DFT results

| Crystal | Symmetry | measured | Method | ΔHf [eV per atom] |
|---|---|---|---|---|
| orthorhombic Ag2CdSnS4 | Pmn21 | Ag2CdSnS4 (phase not stated): formation enthalpy -383.3 kJ/mol, or -0.4966 eV/atom (298 K) | r2SCAN+rVV10 | -0.44 |
| hexagonal CsMnBr3 | P63/mmc | - | r2SCAN+U+rVV10 | -1.64 |
| monoclinic Pb3(AsO4)2 | P21/c | formation enthalpy -1780.2 kJ/mol, or -1.4193 eV/atom (298 K) | r2SCAN meta-GGA | -1.45 |
| rhombohedral ZnSnAsP | R3m | - | r2SCAN meta-GGA | -0.23 |
| tetragonal MnAs2O4 | P42/mbc | - | r2SCAN+U | -1.57 |
| monoclinic Ag2HgGeTe2S2 | C2 | - | r2SCAN+rVV10 | -0.17 |
| Zn2GaV3O8 | R-3 | - | r2SCAN+U | -2.27 |
| Nd2Co(SO4)2(TeO3)2 | P-1 | - | r2SCAN+U | -2.12 |